At the r²SCAN and HSE06 level, Sm3MnAlS7 (space group P6_3) shows a longitudinal piezoelectric e constant maximised over direction of 1.38 C m⁻², a longitudinal d_max of 25.5 pC/N, a largest piezoelectric shear constant d of 26.1 pC/N, a hydrostatic d coefficient magnitude of 9.0 pC/N, a maximum longitudinal g coefficient of 135 mV m/N and a largest squared thickness coupling factor of 12.7 %.

According to r²SCAN+U and HSE06, BaNiF5 (space group P2_12_12_1) has a longitudinal piezoelectric e constant maximised over direction of 0.08 C m⁻², a longitudinal d_max of 1.4 pC/N, a largest piezoelectric shear constant d of 3.3 pC/N, a hydrostatic d coefficient magnitude of 0.0 pC/N, a maximum longitudinal g coefficient of 19.6 mV m/N and a largest squared thickness coupling factor of 0.1 %.

At the r²SCAN level, GaP3O9 (space group Cc) shows a longitudinal piezoelectric e constant maximised over direction of 0.19 C m⁻², a longitudinal d_max of 1.9 pC/N, a largest piezoelectric shear constant d of 2.3 pC/N, a hydrostatic d coefficient magnitude of 1.7 pC/N, a maximum longitudinal g coefficient of 36.6 mV m/N and a largest squared thickness coupling factor of 0.7 %.

According to r²SCAN, MgAl10O16 (space group R3m) has a longitudinal piezoelectric e constant maximised over direction of 0.29 C m⁻², a longitudinal d_max of 0.9 pC/N, a largest piezoelectric shear constant d of 1.6 pC/N, a hydrostatic d coefficient magnitude of 0.1 pC/N, a maximum longitudinal g coefficient of 12.1 mV m/N and a largest squared thickness coupling factor of 0.3 %.

At the r²SCAN level, Ti3Ni4Sb4 (space group I-42m) shows a longitudinal piezoelectric e constant maximised over direction of 0.45 C m⁻², a longitudinal d_max of 3.2 pC/N, a largest piezoelectric shear constant d of 5.6 pC/N, a hydrostatic d coefficient magnitude of 0.0 pC/N, a maximum longitudinal g coefficient of 14.2 mV m/N and a largest squared thickness coupling factor of 0.4 %.

According to r²SCAN, Ag2Al2SeS3 (space group C2) has a longitudinal piezoelectric e constant maximised over direction of 0.31 C m⁻², a longitudinal d_max of 6.4 pC/N, a largest piezoelectric shear constant d of 15.4 pC/N, a hydrostatic d coefficient magnitude of 0.2 pC/N, a maximum longitudinal g coefficient of 87.5 mV m/N and a largest squared thickness coupling factor of 1.3 %.

According to r²SCAN, Cu4HfS4 (space group I-42m) has a longitudinal piezoelectric e constant maximised over direction of 0.05 C m⁻², a longitudinal d_max of 0.5 pC/N, a largest piezoelectric shear constant d of 2.6 pC/N, a hydrostatic d coefficient magnitude of 0.0 pC/N, a maximum longitudinal g coefficient of 6.6 mV m/N and a largest squared thickness coupling factor of 0.0 %.

According to r²SCAN+rVV10 and r²SCAN, HgBeTe2 (space group I-42d) has a longitudinal piezoelectric e constant maximised over direction of 0.07 C m⁻², a longitudinal d_max of 1.2 pC/N, a largest piezoelectric shear constant d of 4.5 pC/N, a hydrostatic d coefficient magnitude of 0.0 pC/N, a maximum longitudinal g coefficient of 9.3 mV m/N and a largest squared thickness coupling factor of 0.0 %.

According to r²SCAN+rVV10 and r²SCAN, K4Au6S5 (space group P-62c) has a longitudinal piezoelectric e constant maximised over direction of 0.07 C m⁻², a longitudinal d_max of 4.5 pC/N, a largest piezoelectric shear constant d of 9.0 pC/N, a hydrostatic d coefficient magnitude of 0.0 pC/N, a maximum longitudinal g coefficient of 71.1 mV m/N and a largest squared thickness coupling factor of 0.2 %.

At the r²SCAN level, BaZn2Ti2O7 (space group Imm2) shows a longitudinal piezoelectric e constant maximised over direction of 1.53 C m⁻², a longitudinal d_max of 40.7 pC/N, a largest piezoelectric shear constant d of 47.0 pC/N, a hydrostatic d coefficient magnitude of 18.8 pC/N, a maximum longitudinal g coefficient of 253 mV m/N and a largest squared thickness coupling factor of 20.2 %.

According to r²SCAN+rVV10 and r²SCAN, AgAlTeSe (space group I212121) has a longitudinal piezoelectric e constant maximised over direction of 0.21 C m⁻², a longitudinal d_max of 5.3 pC/N, a largest piezoelectric shear constant d of 12.7 pC/N, a hydrostatic d coefficient magnitude of 0.0 pC/N, a maximum longitudinal g coefficient of 64.1 mV m/N and a largest squared thickness coupling factor of 0.7 %.

According to r²SCAN+rVV10 and r²SCAN, AgInGeTe4 (space group I-4) has a longitudinal piezoelectric e constant maximised over direction of 0.16 C m⁻², a longitudinal d_max of 4.3 pC/N, a largest piezoelectric shear constant d of 8.5 pC/N, a hydrostatic d coefficient magnitude of 0.0 pC/N, a maximum longitudinal g coefficient of 35.1 mV m/N and a largest squared thickness coupling factor of 0.4 %.